Task: estimate the r2SCAN+rVV10 result for tetragonal CeBiNSe2 in P4/nmm.
Answer: modulus of the nitrogen nuclear quadrupole coupling e²Qq/h 0.314 MHz and maximum nitrogen nuclear quadrupole resonance (NQR) frequency 0.235 MHz

Q: What does r2SCAN+rVV10 give for monoclinic CuScSnTe3 in C2/m?
A: The modulus of the scandium nuclear quadrupole coupling e²Qq/h is 4.84 MHz, the maximum scandium nuclear quadrupole resonance (NQR) frequency is 1.04 MHz, the principal EFG component Vzz at the Sn site is 7.30 ×10²¹ V/m² and the asymmetry parameter η of the Sn EFG tensor is 0.51.

Q: What does DFT (r2SCAN) give for orthorhombic CePd2Ga in Pnma?
A: The modulus of the gallium nuclear quadrupole coupling e²Qq/h is 23.5 MHz and the maximum gallium nuclear quadrupole resonance (NQR) frequency is 11.7 MHz.

Task: estimate the DFT (r2SCAN) result for monoclinic Sc4GaAsTe2 in P2/m.
Answer: modulus of the arsenic nuclear quadrupole coupling e²Qq/h 4.13 MHz and maximum arsenic nuclear quadrupole resonance (NQR) frequency 2.06 MHz